DFT results

At the DFT (r2SCAN) level, an O vacancy with added NH near the interface of amorphous La2O3 on amorphous SiO2 (0.5 Å into the amorphous La2O3 from interface 1) (remark: one site in one model; a metastable level in HSE06; the passivant doesn't stay bonded at the defect; includes a wider rearrangement of the stack; involves a charge at which the stack's own anions bond to each other; an unsure charge correction; its depth differs with its charge; the same calculation in HSE06 missed its lab check) shows an ε(+5/+4) − E_VBM, a-La₂O₃ of 1.17 eV.